First-principles data

amorphous InGaZnO4 generated with a cooling rate of 3 K/ps, O atom (bonded to 2 In and 1 Zn; 3.58 Å from the defect) at an O vacancy holding two H (charge 0; as two H on metals; the missing O was bonded to 2 In and 1 Zn; nearest metals In at 2.0 Å, In at 2.1 Å, Zn at 2.2 Å, Ga at 2.9 Å and Zn at 3.3 Å)
functional: r2SCAN meta-GGA
remark: such values missed their lab check; a learned potential made the glass; the sign means little, as η is near 1
quadrupole coupling C_Q of ¹⁷O: 4.75 MHz
field-gradient asymmetry η: 0.96